Calculated properties

BiPbZr₆ (space group Pm3̄, no. 200)
functional: PBEsol
magnetization M: 0.00 μB per atom

Cu₂Se₃Si (space group Cc, no. 9)
functional: r2SCAN+rVV10
magnetization M: 0.00 μB per atom

AgSbTe2 (space group R-3m)
functional: r2SCAN+rVV10
magnetization M: 0.00 μB per atom

B₂Be₅Ni (space group I4/mcm, no. 140)
functional: r2SCAN
magnetization M: 0.00 μB per atom

O₅ReTl₃ (space group I4mm, no. 107)
functional: r2SCAN
magnetization M: 0.00 μB per atom

YPd3B (space group Pm-3m)
functional: r2SCAN
magnetization M: 0.00 μB per atom

K2PtCl6-type Cl₆Rb₂Zr
functional: r2SCAN+rVV10
magnetization M: 0.00 μB per atom

AuBr₄Ge₂Tl (space group I4/mcm, no. 140)
functional: r2SCAN+rVV10
magnetization M: 0.00 μB per atom